Calculated properties

crystal	space group	case	experimental value	theory	remark	result
GaB4AsSb4	Cm, No. 8	-	-	MACE-MPA-0 (machine-learned potential)	-	lowest Γ-point phonon frequency excluding acoustic modes (imaginary reported as negative) 63.36 cm⁻¹
Ti5Nb4Al	P4/mmm, No. 123	-	-	PET-OMAD-S (machine-learned potential)	-	atomic volume 16.7 Å³/atom
Ta3MoN2	P3m1, No. 156	-	-	GGA-PBEsol	-	lowest Γ-point phonon frequency excluding acoustic modes (imaginary reported as negative) 58.69 cm⁻¹
Cs3RhF6	C2/m, No. 12	+2% uniaxial strain along [010]	-	HSE	-	computed E_g 4.66 eV
LiCu2TaSeS3	C2, No. 5	-	-	GGA-PBEsol	-	E_form -0.77 eV/atom
C14H8S2	P2_1/c, No. 14	-	-	r²SCAN+D3(BJ)	doubtful: two programs disagree under rVV10	m_e* 2.32 m₀
pyrochlore Lu2V2O7	-	at 8 GPa	-	PBEsol+DMFT	-	computed E_g 0.66 eV
LaYSn2Sb2O12	P31m, No. 157	-	-	GGA-PBEsol	-	hole conductivity effective mass (directional harmonic mean) 2.959 m₀
ordered CaTe0.75S0.25	Pm-3m, No. 221	-	-	DFT-LDA	-	computed E_g 1.59 eV
C14H6Br2O2	P-1, No. 2	at 4 GPa	-	rVV10	-	distance from carbon to the furthest atom in its first coordination sphere 1.471 Å; ΔV/V -13.85 %
TaW6Co	P4/mmm	-	-	r²SCAN+rVV10	-	density of states N(E) averaged over approximately E_F ± 0.2 eV 0.489 states/eV per atom; degree of spin polarisation around E_F 9.86 %; largest local spin magnetic moment μ_spin 1.782 Bohr magnetons
Nb2Ru3IrCo2	Pmm2, No. 25	-	-	r²SCAN	-	density of states N(E) averaged over approximately E_F ± 0.2 eV 0.919 states/eV per atom
Ba2Ta3O8	C2/m, No. 12	-	-	r²SCAN	-	density of states N(E) averaged over approximately E_F ± 0.4 eV 0.247 states/eV per atom
TlSbF6	R-3m, No. 166	started as C2/m	-	r²SCAN	-	Hill shear modulus 8.38 GPa; E_VRH 22.47 GPa; second-order elastic constant C11 44.69 GPa; second-order elastic constant C12 20.79 GPa; second-order elastic constant C13 10.87 GPa
MoS2	P-6m2, No. 187	-	-	DD-RSH-CAM	-	computed E_g 1.68 eV
LaRuC2	Cmcm, No. 63	-	-	r²SCAN	-	cell parameter a 4.366 Å; unit-cell edge length b 9.842 Å; c 5.337 Å; ρ_calc 7.646 g/cm^3; average distance from each atom to its closest neighbor 1.884 Å; shortest interatomic distance involving Ru 2.153 Å
CdH12TeO9	R3, No. 146	at 4.5 GPa	-	EV93	-	computed E_g 4.85 eV
C10H34N4Rb2O22P4	P-1, No. 2	-	-	HSE06+D3	-	computed E_g 5.70 eV
CsCaSbCl6	P312	+1% biaxial strain in the (0001) plane	-	optB88-vdW	-	computed smallest valence-to-conduction band gap at the same k-point 3.402 eV
AgNaIn2Te4	I-42m, No. 121	-	-	vdW-DF-cx	-	computed smallest valence-to-conduction band gap at the same k-point 0.270 eV
Na2OsCl6	R-3, No. 148	-1.5% biaxial strain in the (0001) plane	-	HSE	-	largest local spin magnetic moment μ_spin 1.619 Bohr magnetons
MoSe2	P-6m2, No. 187	at 1 GPa	MoSe2 (phase not stated): hole mass = 0.67 m_e (monolayer, spin-resolved, lighter of two spin-split valence bands)	rev-vdW-DF2	-	hole conductivity effective mass (directional harmonic mean) 1.315 m₀; median ħω of optical transitions 3.585 eV
Ca2PdRh3Ge2P2	C2	-	-	M11-L	-	computed E_g 0.00 eV
TiNb3CN3	P3m1	-1.2% uniaxial strain along [11-20]	-	r²SCAN	-	cell parameter a 3.044 Å; c 10.72 Å; ρ_calc 7.393 g/cm^3; average distance from each atom to its closest neighbor 2.174 Å; shortest Nb–X distance (X in the first shell) 2.175 Å; distance from niobium to the furthest atom in its first coordination sphere 2.299 Å